Simulation summary

We ran r²SCAN on Sc6BeSbP in P-6 and found that its formation energy is -0.68 eV per atom.